Simulation summary

LDA predicts that anatase-type TiO2 containing 1 interstitial H and 1 Ti-site Lu for every 16 formula units (most favorable arrangement found, cell and ions relaxed, space group Pm, axes referred to ideal anatase, a ≤ b) (remark: not checked against measurements; includes local shifts around the defects) has a mean Ti polar displacement along the a axis of 0.006 Å, a mean polar off-centring of titanium along the b axis of 0.000 Å, a site-averaged Ti polar displacement δc of 0.003 Å and an ionic polarization calculated from formal charges of 0.2 μC cm⁻².